DFT results

When the (001) surface of TlI (Fm-3m) (3.6 Å film) is calculated with GGA-PBE, the ionization potential (IP) is 5.3 eV. As measured, TlI (Cmcm) has an ionisation energy of 5.6 eV (p-type).

When half-Heusler LiCdAs(110) (4.5 Å slab) is calculated with HSE06, the ionization potential (IP) is 4.7 eV.

When the (010) surface of monoclinic KO3Cl (P21/m) (8.4 Å film) is calculated with PBE0@PBE, the ionization potential (IP) is 8.1 eV.

When a free-standing 2D crystal of HfO₂ (P3̄m1) (3 monolayers) is calculated with PBE+D3(BJ), the ionization potential (IP) is 7.8 eV.

When Ag₂AlGaAs₂I₂(100) (C2) (15.3 Å slab) is calculated with r²SCAN, the ionization potential (IP) is 5.0 eV.

When ordered In₀.₅Al₀.₅Sb(112̄0) (P3m1) (4.5 Å slab) is calculated with PBE0@PBE, the ionization potential (IP) is 5.9 eV.

We ran PBE+D3(BJ) on CsKS(110) (F4̄3m) (13.7 Å slab) and found that its ionization potential (IP) is 3.2 eV.

We ran GGA-PBE on a free-standing 2D crystal of InSbTe₃ (remark: doubtful) and found that its ionization potential (IP) is 5.2 eV.

We ran GGA-PBEsol on the (010) surface of hydrophilite (CaCl₂) (9.6 Å slab) and found that its ionization potential (IP) is 7.8 eV.

We ran GGA-PBE on Ag₃Cl₂Br(100) (Immm) (6.0 Å slab) and found that its ionization potential (IP) is 5.5 eV.

We ran PBE+D3 on a free-standing 2D crystal of In₂Sb₂Se₃Te₃ (Cm) (layer number N = 1) (remark: doubtful) and found that its ionization potential (IP) is 5.4 eV.

When cubic K₂PtBr₆(111) (Fm3̄m) (17.3 Å slab) is calculated with SCAN, the ionization potential (IP) is 6.5 eV.

We ran HSE06 on a free-standing 2D crystal of In₃Al₂GaSe₃Te₃ (remark: doubtful) and found that its ionization potential (IP) is 5.3 eV.

We ran GGA-PBE on Pb₄SnSeTe₄(100) (Imm2) (9.1 Å slab) and found that its ionization potential (IP) is 4.5 eV.

We ran LDA on CuPt-ordered GaP₀.₅As₀.₅(112̄0) (5.9 Å slab) and found that its ionization potential (IP) is 5.3 eV.

We ran PBE0@PBE on the (001) surface of scheelite-type SrMoO4 (I41/a) (9.1 Å film) and found that its ionization potential (IP) is 8.8 eV.